Simulation summary

[binary-encounter-Bethe (BEB) theory on Hartree-Fock orbitals with an ωB97M-V threshold] gaseous WFCl3, name: trichlorofluorotungsten (remark: not checked against measurements; Hartree-Fock's electronic state may differ from DFT's): total cross section for ionization by electron impact at 10 eV = 0.207 Å², total cross section for ionization by electron impact at 12 eV = 0.509 Å², total cross section for ionization by electron impact at 15 eV = 1.42 Å², total cross section for ionization by electron impact at 20 eV = 4.55 Å², total cross section for ionization by electron impact at 30 eV = 9.05 Å², total cross section for ionization by electron impact at 50 eV = 12.9 Å²
[CCSD(T)//ωB97X-D3(BJ)] splitting of a free IrCl(CO) molecule into neutral Ir(CO) and Cl fragments (remark: not checked against measurements): BDE(0 K) = 3.29 eV